GaAgKCsF6 [F-43m, no. 216] was studied in r2SCAN (remark: doubtful: it includes the strain energy of another functional's geometry), where its formation energy referenced to the Fm-3m phases of Cs2AgGaF6 and K2AgGaF6 equals 8.047 meV atom⁻¹.